{"formula": "YbWF6", "sg": "Fm-3m", "xc": "PBEsol", "remark": "without LO-TO splitting", "highest zone-center phonon frequency [cm-1]": 597}
{"formula": "VFe4AlGe2", "sg": "R-3m, no. 166", "case": "on the lattice of VFe4AlSi2", "xc": "PET-OMat-S (machine-learned potential)", "remark": "without LO-TO splitting", "highest zone-center phonon frequency [cm-1]": 378}
{"formula": "Zr2AlN3", "sg": "Immm, no. 71", "xc": "PBEsol", "remark": "without LO-TO splitting", "highest zone-center phonon frequency [cm-1]": 645}
{"formula": "FrGaO2", "sg": "I-42d, no. 122", "xc": "HSE06", "remark": "without LO-TO splitting", "highest zone-center phonon frequency [cm-1]": 826}